Simulation summary

## BaSr₁₀Ca₆ [P3̄1m]
r2SCAN results
density of states at the Fermi level: 0.87 per eV per atom

## CuAuTe [C2/m]
r²SCAN+rVV10 results
density of states at the Fermi level: 0.18 per eV per atom

## Zn2Sn2As3N [C2]
r2SCAN results
density of states at the Fermi level: 0.002 per eV per atom

## YCo₄In [F4̄3m]
r2SCAN results
density of states at the Fermi level: 1.15 per eV per atom

## Sc₅Se₈ [C2/m]
r²SCAN+rVV10 results
density of states at the Fermi level: 0.36 per eV per atom

## URe₂ [Cmcm]
r2SCAN results
density of states at the Fermi level: 1.19 per eV per atom

## La₅Ag₄In [P4/mmm]
r2SCAN results
density of states at the Fermi level: 0.73 per eV per atom

## La4SnSbTe2 [P2/m]
r²SCAN+rVV10 results
density of states at the Fermi level: 0.30 per eV per atom

## BiSc₃N₂ [P6₃/mmc]
r2SCAN results
density of states at the Fermi level: 0.39 per eV per atom

## Ba₂Pd₃Ga₅ [Ibam]
r2SCAN results
density of states at the Fermi level: 0.42 per eV per atom

## Mg₅CuIn₄ [P4/mmm]
r2SCAN results
density of states at the Fermi level: 0.37 per eV per atom

## Ca₂CuNiN₂ [Pmmm]
r2SCAN results
density of states at the Fermi level: 0.22 per eV per atom

## Hf4BiSbAs2 [P-6m2]
r2SCAN results
density of states at the Fermi level: 0.24 per eV per atom

## La₅Si₃O [I4/mcm]
r2SCAN results
density of states at the Fermi level: 0.68 per eV per atom

## Cu₃Ag [P4/mmm]
r2SCAN results
density of states at the Fermi level: 0.28 per eV per atom

## NbNi3Pd2 [Cmmm]
r2SCAN results
density of states at the Fermi level: 0.60 per eV per atom

## YScRh₄Ga₂ [P4/mmm]
r2SCAN results
density of states at the Fermi level: 0.15 per eV per atom

## orthorhombic MnCoSi [Pnma]
r2SCAN results
density of states at the Fermi level: 0.22 per eV per atom

## ZrTi₂Te [Cmcm]
r2SCAN results
density of states at the Fermi level: 0.70 per eV per atom

## Cu₂Sn₃ [R3̄c]
r2SCAN results
density of states at the Fermi level: 0.39 per eV per atom

## MgPdAl₂ [Cmcm]
r2SCAN results
density of states at the Fermi level: 0.28 per eV per atom

## Sr₄RhPd [C2/c]
r2SCAN results
density of states at the Fermi level: 0.43 per eV per atom

## Zr₂WMn₃ [R3̄m]
r2SCAN results
density of states at the Fermi level: 0.61 per eV per atom

## Zr₃NiPd₂Zn₃ [P6̄2m]
r2SCAN results
density of states at the Fermi level: 0.70 per eV per atom